Computed values

Zn4MgSr2Si3 (P-4m2)
functional: r²SCAN
average DOS within approximately ±0.4 eV of the Fermi level: 0.232 states/eV per atom

normal spinel nickel aluminate, germanium-for-aluminum substitution (Ge_Al), 1 out of 16
functional: r2SCAN+rVV10
remark: doubtful: the run may have ended in a false, metastable or unconverged electronic or spin state
near-E_F spin polarization: -100 %

B2 RhY
functional: HSE06
calculated VBM–CBM gap: 0.0 eV

Al2Ta3C(001) slab (P4132), 3.5 Å thick film
functional: LDA
remark: doubtful
work function: 3.9 eV

AlGa2P2Sb (Cm)
functional: MACE-MPA-0+D3(BJ) (machine-learned potential)
Voigt–Reuss–Hill shear modulus: 37.99 GPa
Young's modulus (Voigt–Reuss–Hill average): 98.01 GPa
Voigt-Reuss-Hill Poisson ratio ν_VRH: 0.290
empirical-model Hv: 5.736 GPa
polycrystalline longitudinal sound velocity: 5.483 km s⁻¹
transverse wave speed c_T in a polycrystalline solid: 2.982 km s⁻¹

A15 IrTi3 (Pm-3n), zirconium-for-iridium substitution (Zr_Ir), 1 out of 8
functional: PET-MAD-S 1.6 (machine-learned potential)
ΔE_sub: 3.6 eV

HgI2, neutral I vacancy (site 1 of 3) in a sheet, 24-atom cell
functional: LDA
calculated largest eigenvalue gap in the neighborhood of the Fermi level: 1.872 eV
calculated energy of the lowest unoccupied state relative to the highest occupied state: 0.000 eV

Zr2HfN2O3 (Cm), neutral nitrogen vacancy (V_N) (site 3 of 4), 32-atom simulation cell
functional: PBEsol
remark: doubtful
calculated largest eigenvalue gap in the neighborhood of the Fermi level: 1.339 eV

CuIrMg3(010) slab (Cmcm), 16.4 Å thick film
functional: r2SCAN+SOC
work function: 3.0 eV

Si4C(11-20) slab (R-3m), 5.2 Å thick film
functional: r²SCAN
average DOS within approximately ±0.2 eV of the Fermi level: 0.165 states/eV per atom

InPdHf (P31m), mercury-for-indium substitution (Hg_In), 1 out of 9
functional: HSE06
ΔE_sub: 0.3 eV

ordered Mg3In0.75Ga0.25 (P4/mmm), aluminum-for-magnesium substitution (Al_Mg) (site 4 of 5), 1 out of 48
functional: r²SCAN
unit-cell parameter a: 4.396 Å
c: 17.88 Å
average distance from the dopant site to its 12 nearest neighbors: 3.108 Å
atomic volume change ΔΩ/Ω_0: -0.419 %